Crystal, System, Theory, Remark, Reactive adsorption energy from the gas (negative if exothermic) [eV]
HCl adsorbed on amorphous HfO2 with 6.7 F per nm², "coverage 0.84 per nm², reacted: split into Cl (on Hf) and H (on O), 1 Cl-H bond opened", RPBE-D3//r²SCAN+rVV10, "not checked against measurements; one small patch, and a learned potential made the glass; the surface is metastable, as it has a lower form; other products may be lower", -1.15